Li2S [P63/mmc], (11-20) surface, 5.8 Å film | LAK | ionisation energy 5.3 eV
Pb2CdSeTe2(11-20) slab [#156], slab thickness = 8.7 Å | hybrid DFT (HSE06) | ionisation energy 5.2 eV
Mg3BN3(0001) slab [#176], slab thickness = 8.9 Å | r²SCAN+D4 | ionisation energy 5.0 eV
KAuCl4 [P21/c], (001) surface, 12.0 Å film | DFT-PBEsol | ionisation energy 6.6 eV
Nb3SBr7 [#156], 2D form, thickness of 3 layers | DFT (LDA) (remark: doubtful) | ionisation energy 6.1 eV
LiBeAs [P63mc], (11-20) surface, 3.8 Å film | PBEsol+D3(BJ) | ionisation energy 3.7 eV
BaZnCl4(001) slab [#60], slab thickness = 10.2 Å | DFT-PBEsol | ionisation energy 7.7 eV
KNaTeBr6(11-20) slab [#149], slab thickness = 14.7 Å | hybrid DFT (HSE06) | ionisation energy 6.7 eV
ScAuSnS2Se(010) slab [#63], slab thickness = 14.0 Å | hybrid DFT (HSE06) | ionisation energy 5.3 eV
InAl2P2As, thin film exposing the (100) face, around 8 Å in thickness, indices relative to the ordered structure's axes | sX-LDA | ionisation energy 5.8 eV
HgZnS2, thin film exposing the (11-20) face, ≈8-Å-thick layer with the outermost S substituted by Se, indices in the ordered crystal's lattice basis | DFT-PBEsol | ionisation energy 5.7 eV
Mg2MnSe3 [Imm2], (100) surface, 4.2 Å film | DFT (LDA) (remark: not the ground state) | ionisation energy 5.7 eV
Sr2YSbO6(11-20) slab [#148], slab thickness = 8.8 Å | HISS | ionisation energy 7.2 eV
Sr4PbS5(110) slab [#87], slab thickness = 13.3 Å | DFT (r2SCAN) | ionisation energy 4.1 eV
BiSb3Se4Te2 [Cm], sheet, 2 layers | HSE06@PBE (remark: doubtful) | ionisation energy 5.6 eV
NaAcPo2(11-20) slab [#166], slab thickness = 9.6 Å | DFT-PBEsol | ionisation energy 4.4 eV
KLi2LuSb2(11-20) slab [#164], slab thickness = 9.2 Å | rMS-RPBEl | ionisation energy 3.3 eV
SrHN [Cmcm], (001) surface, 10.8 Å film | DFT-PBEsol | ionisation energy 2.7 eV
AgCuAl2Te4 [I-42m], (100) surface, 9.1 Å film | HSEsol | ionisation energy 5.6 eV
SnGe5(110) slab [#36], 12.3 Å slab, dangling bonds saturated with H | vdW-DF-C09 | ionisation energy 4.4 eV
TeP2O6F2 [#147], 2D form, thickness of 2 layers | rev-vdW-DF2 | ionisation energy 7.7 eV
Mg2SeI2 [#166], 2D form, 1-layer-thick film | optB88-vdW | ionisation energy 6.2 eV
Cd2SeTe(010) slab [#8], slab thickness = 4.5 Å | DFT (r2SCAN) | ionisation energy 6.0 eV
Hf3TiSe8 [R-3m], sheet, 2 layers | HSEsol | ionisation energy 5.9 eV